We ran HSE06 on N2PRb (I4/mcm) and found that its theoretical bandgap is 2.49 eV.